Computed values

According to r2SCAN + one-dimensional multiphonon theory with HSE06 coupling, a F-for-O substitution complexed with a C-for-O substitution in low quartz (silica) (N↑ − N↓ equivalent to 1 μB at q = 0 and 0 μB at q = -1) (remark: such values missed their lab check badly, and real capture can be far faster) has a direct multiphonon electron capture cross-section at 300 K, charge state 0 of 3.2e-21 cm².
At the HSE06 ΔSCF on r2SCAN+rVV10 geometries level, an N atom (bonded to 2 C and Hf, and to Zr of the surface; one of 2 alike) of intact adsorbed HfCp(NMe2)3 on ZrO2(-111) (monoclinic, clean surface) (surface coverage 0.75 nm⁻²) (remark: not checked against measurements) shows a core-level N 1s binding-energy shift relative to N bonded to 2 C and Hf in gaseous HfCp(NMe2)3, a mean over 3 such atoms of -0.01 eV.
At the r²SCAN level, Al diffusion within the Σ5 symmetric tilt grain boundary with (310) boundary plane and [001] tilt axis in fcc Rh (remark: this method missed its lab check) shows an energy penalty for substitutional occupancy by Al relative to its most stable state there of 0.00 eV, a substitutional aluminum–rhodium vacancy pair energy relative to the most stable aluminum state there of 1.30 eV and a relative energy of the Al interstitial or interstitialcy, referenced to the most stable Al state there of 0.57 eV.
According to r2SCAN+rVV10 on rescaled rev-vdW-DF2 geometries, Ni substituting for one Al atom at a depth of 5.7 Å in Al-terminated NiAl(100) (remark: the same calculation in rev-vdW-DF2 missed its lab check on pure metals; the clean slab may be magnetic) has a substitutional formation energy referenced to ferromagnetic solid Ni and to solid Al of 1.24 eV.
At the TASK on r2SCAN geometries level, GaSb (space group F-43m) doped with S to 1.1×10²¹ cm⁻³ (6.25% substitution of Sb) (periodically arranged neutral impurities, cell dimensions from r2SCAN+rVV10 for the undoped crystal, no spin-orbit interaction) (remark: not checked against measurements; the band is ill-defined at some k-points; the mass is rough, as the band is strongly mixed) shows a zone-folding-corrected Fermi velocity ratio v_F(doped)/v_F(undoped band) of 0.89.
According to HSE, a Ta-for-Si substitution in silicon carbodiimide nitride (space group Aea2, No. 41) has a shortest Ta–N bond length, q = +1 of 1.90 angstrom, an off-center distance of the Ta dopant, charge state +1 of 0.15 angstrom, a shortest Ta–N bond length, q = 0 of 1.96 angstrom, an off-center distance of the Ta dopant, charge state 0 of 0.26 angstrom, a shortest Ta–N bond length, q = -1 of 1.79 angstrom and an off-center distance of the Ta dopant, charge state -1 of 0.29 angstrom.
At the LDA on r2SCAN+rVV10 geometries level, a polar o-phase (Pca21) ZrO2 (111) film with 6 layers of metal ions and vacuum on both sides (polarization along c, 1 OH⁻ added on the face P points toward and 1 H⁺ on the face it points away from, 2 La replacing Zr with 1 O vacancy per 46 Å² cell, dopants in the first cation layer of the face P points toward) (remark: the same calculation in r2SCAN+rVV10 missed its lab check; the doped film is only metastable with the dopants in the middle) shows a segregation energy E_seg relative to the centre of the film (negative if favourable) of -1.421 eV per La.
At the HSE level, interstitial Ir in beta-Si3N4 (space group P63/m) (charge -2, spin 1/2, about C3h symmetry, nucleus: N with 3 Si at 1.71 to 1.78 Å, 2.98 Å from the atom with the most spin, mean of 6 alike) (remark: this charge is never the stable one) shows a ¹⁴N Fermi contact hyperfine constant of 6.45 MHz, a ¹⁴N dipolar HFCC A_dip (A∥ = A_iso + 2A_dip) of 1.74 MHz, a ¹⁴N nuclear quadrupole coupling constant of -2.17 MHz, an EFG asymmetry parameter η of 0.04, an integrated spin magnetization in the atom's Voronoi volume of 0.037 electrons and a s-orbital spin population in the atom's PAW sphere of 0.002 electrons.
According to DD-RSH-CAM, a Cr-for-Mg substitution in ordered Mg0.125Zn0.875Se (space group F-43m, No. 216) (ordered alloy) (remark: less sure for a partly filled d or f shell; this method missed its lab check) has a (+1/0) thermodynamic transition level above the valence band edge of 0.47 eV, a (+1/0) thermodynamic transition level below the conduction band edge of 2.73 eV, a (0/−1) thermodynamic transition level above the valence band edge of 2.99 eV and a (0/−1) thermodynamic transition level below the conduction band edge of 0.21 eV.
At the HISS level, an Au-for-Ge substitution in rutile germanium dioxide (space group P4_2/mnm, No. 136) (total spin moment of 0 μB in the +1 charge state and 1 μB in the 0 charge state, with a metastable structure in the 0 charge state) (remark: the carrier changes its orbital on the way; such barriers missed their lab check, and real ones can be far lower) shows an activation barrier for capture of an electron at charge +1, Marcus model of 0.33 eV, a hole capture barrier E_b (classical, CCD, initial charge state q = 0) of 0.34 eV and a Marcus barrier for hole capture in charge state 0 of 0.30 eV.
At the ωB97X-D3(BJ) level, the transition state of the gas-phase protolysis Co(EtCp)2 + HCl → Co(EtCp)Cl + EtCpH (doublet path, step 2 of 2; EtCpH: 1-ethylcyclopentadiene) shows an interatomic distance R(Co-C) for the bond cleaved during the reaction of 2.03 angstrom, a Mayer bond order of the Co–C bond broken in the reaction of 1.96, an interatomic distance R(H-Cl) for the bond cleaved during the reaction of 2.26 angstrom, a Mayer bond order of the H–Cl bond broken in the reaction of 0.13, a Co-Cl bond distance (bond that forms during the reaction) of 3.47 angstrom and a Co–Cl Mayer BO (bond made in the reaction) of 0.13.
At the TASK on r2SCAN+rVV10 geometries level, HfS2 (P-3m1) with V on 4.17% of the Hf sites (6.2×10²⁰ cm⁻³) (bulk layered crystal, periodic array of neutral dopants, at the undoped r2SCAN+rVV10 lattice, no spin-orbit coupling) (remark: not checked against measurements) shows an E_V(doped) − E_V(undoped) with the host cores aligned of 0.023 eV, a Bloch character retained by the valence band edge of 99 %, a fraction of the valence band edge state on vanadium of 0.2 %, a VBM exchange splitting ΔE_ex (minority − majority) of -0.016 eV, a host-core-aligned shift of the conduction band minimum (CBM) with doping of 0.002 eV and a fraction of spectral weight preserved at the conduction band edge of 78 %.
According to GGA-PBEsol, C/Mo(211) (single adatom) (remark: the same calculation in r2SCAN+rVV10 missed its lab check on barriers) has a hopping barrier along the easiest diffusion direction of 1.077 eV and a hopping barrier in the direction with the second-lowest diffusion barrier of 1.144 eV.
According to r²SCAN, polar orthorhombic ZrO2 with Ti substituting for 12.5% of the cations ((001) epitaxial film, biaxial strain of -2%, alloy modelled by one Zr28Ti4O64 SQS, spatially uniform switching where the spacer layers turn polar and the polar layers turn into spacers) (remark: the same calculation in r2SCAN+rVV10 missed its lab check; real films switch at far lower fields) has an E_c,int from the path's maximum slope, forward direction of 10.0 MV/cm and an intrinsic coercive field for backward switching, from the steepest slope of the energy path of 9.5 MV/cm.
According to r²SCAN, an O atom (bonded to 3 Ga; 2.99 Å from the defect) at an O vacancy holding two H (charge +2; as one H on metal and a hydroxyl; the missing O was bonded to 3 Ga; nearest metals Ga at 1.8 Å, Ga at 1.8 Å, Ga at 2.5 Å, Ga at 3.3 Å and Ga at 3.4 Å) in amorphous Ga-Zn-O with Ga:Zn = 5:1 (remark: not checked against measurements; a learned potential made the glass; without the cell's charged background, about 0.2 eV higher per unit of positive charge; with the core hole its sign may differ) has an initial-state contribution to the O 1s binding energy shift from the average over O atoms in the defect-free film of 0.49 eV and an initial-state chemical shift of the O 1s XPS binding energy from the same atom's defect-free value of 0.29 eV.
According to HSE, oxygen vacancy in amorphous mixed In–Ga oxide, metal ratio In:Ga = 1:2 (180-atom supercell, sample 4, E_F at the CBM, referenced to ½O2) (remark: a learned potential made the glass; not checked against measurements) has a defect formation energy at the lowest-energy site, q = +2 of 2.18 eV.